Formula  System  Theory  Remark  Result
Pt(MeCp)Me3 on bare Al(111)  coverage 0.91 per nm², reacted: split into PtC3H9 (on Al) and C6H7 (on Al), 5 Pt-C bonds opened  rev-vdW-DF2  the same calculation in r2SCAN+rVV10 missed its lab check; other products may be lower  reactive adsorption energy from the gas (negative if exothermic) -2.17 eV
amorphous InGaZnO_x (In/Ga/Zn molar ratio 2/3/1)  O atom (bonded to 2 Ga and 1 Zn; 3.31 Å from the defect) at an O vacancy (charge +2; the missing O was bonded to 2 In and 1 Ga; nearest metals In at 1.7 Å, Ga at 2.1 Å, In at 2.5 Å, Ga at 2.8 Å and Zn at 3.0 Å)  DFT (r2SCAN)  not checked against measurements; a learned potential made the glass; includes a lasting rearrangement of the glass; without the cell's charged background, about 0.2 eV higher per unit of positive charge; with the core hole its sign may differ  initial-state O 1s binding-energy shift (relative to its element's mean in the defect-free film) 0.12 eV; initial-state O 1s binding-energy shift (relative to the same atom without the defect) 0.08 eV